Computed values

(100) W2IrRh surface (I4/mmm), film thickness 7.7 Å
functional: rMS-RPBEl
remark: doubtful: it includes the strain energy of another functional's geometry
surface energy: 3.5 J/m2

HfSn2PtSe8 (P3m1)
functional: HSE06+D3(BJ)
calculated widest gap in the density of states around EF: 0.619 eV
calculated E_LUMO − E_HOMO: 0.619 eV

Fe2RhAu (P4/mmm), Ga at the Au position, 1 out of 8
functional: HSE12
remark: doubtful: the cells may be in different spin or electronic states, so their differences needn't come from the stated change
N(E) within ~0.4 eV of EF: 0.273 states/eV per atom
degree of spin polarisation around EF: -42.78 %
total spin magnetic moment of the cell: 60.08 μ_B
max. atomic spin moment ms: 3.581 μ_B

CoCu (P3m1), Ni at the Co position (site 5 of 7), Ni doping level: 14.3%
functional: HSE06 hybrid DFT
remark: doubtful: the cell isn't fully relaxed
N(E) within ~0.4 eV of EF: 0.326 states/eV per atom
degree of spin polarisation around EF: -28.92 %
total spin magnetic moment of the cell: 12.98 μ_B
max. atomic spin moment ms: 2.159 μ_B